Simulation summary

According to r²SCAN+rVV10, BaIn2SnBi2 (Pmc21) has a volume per atom of 34 Å³ per atom.

According to r2SCAN, the neodymium palladium arsenide NdPdAs (P63/mmc, No. 194) has a volume per atom of 21 Å³ per atom.

According to r²SCAN+rVV10, the bismuth copper manganese selenide Bi2CuMnSe5 (Cmc21, No. 36) has a volume per atom of 24 Å³ per atom.

At the r²SCAN+rVV10 level, the lithium neptunium bromide LiNpBr5 (C2/c, No. 15) shows a volume per atom of 34 Å³ per atom.

At the r2SCAN level, TlCuSb2S4 (Cmcm) shows a volume per atom of 23 Å³ per atom.

According to r2SCAN, Pt2RhIn intermetallic (I4/mmm, No. 139) has a volume per atom of 16 Å³ per atom.

At the r²SCAN+rVV10 level, Nb3PoBr7 (P3m1, No. 156) shows a volume per atom of 28 Å³ per atom.

According to r²SCAN+rVV10, C14H12N2S4 (P21/c, No. 14) has a volume per atom of 11 Å³ per atom.